- Ti3Ag in Imm2: PET-MAD-S 1.6 (machine-learned potential) alloy formation energy referenced to the P63/mmc phases of titanium and silver 94.23 meV per atom